formula & space group & method & remark & formation energy [eV atom⁻¹] \\
\hline
trigonal WMoS3Se & P3m1, no. 156 & r2SCAN & doubtful: it includes the strain energy of another functional's geometry & -0.89 \\